Simulation summary

We ran DFT (PBE) on RbMoN2 in R-3m, no. 166 and found that its highest magnetic moment on any atom is 0.40 μB, its magnetic polarization J is 0.00 T, its Fermi-level spin polarization magnitude is 0.0 % and its energy advantage of parallel spin alignment over the best alternative arrangement is -1 meV per magnetic atom.

When Ce2RhPt4Si3 in P4/nmm is calculated with DFT (r2SCAN) (remark: the magnetic order is undecided), the highest magnetic moment on any atom is 0.89 μB, the magnetic polarization J is 0.04 T and the Fermi-level spin polarization magnitude is 17 %.

When NiMn(PO4)F in C2/c, no. 15 is calculated with PBE+U, the highest magnetic moment on any atom is 4.24 μB, the magnetic polarization J is 0.00 T and the energy advantage of parallel spin alignment over the best alternative arrangement is -13 meV per magnetic atom.

We ran DFT (r2SCAN) on UTaN3 in Pnma and found that its highest magnetic moment on any atom is 1.32 μB, its magnetic polarization J is 0.00 T, its Fermi-level spin polarization magnitude is 0.0 % and its energy advantage of parallel spin alignment over the best alternative arrangement is -22.1 meV per magnetic atom.

We ran DFT (r2SCAN) on ScTiFe2Co4 in P4/mmm, no. 123 and found that its highest magnetic moment on any atom is 3.17 μB, its magnetic polarization J is 1.22 T, its Fermi-level spin polarization magnitude is 57 % and its energy advantage of parallel spin alignment over the best alternative arrangement is 245.6 meV per magnetic atom.

We ran DFT (r2SCAN) on SrFe3O6 in C2/m, no. 12 and found that its highest magnetic moment on any atom is 3.81 μB and its energy advantage of parallel spin alignment over the best alternative arrangement is -55 meV per magnetic atom.

When Sr2CuF6 in Cmce is calculated with DFT (r2SCAN) (remark: the magnetic order is undecided), the highest magnetic moment on any atom is 0.76 μB, the magnetic polarization J is 0.09 T and the energy advantage of parallel spin alignment over the best alternative arrangement is 0.0 meV per magnetic atom.

When NpPt2Ge2 in Cmce, no. 64 is calculated with DFT (r2SCAN), the highest magnetic moment on any atom is 3.81 μB, the magnetic polarization J is 0.00 T, the Fermi-level spin polarization magnitude is 0.0 % and the energy advantage of parallel spin alignment over the best alternative arrangement is -191 meV per magnetic atom.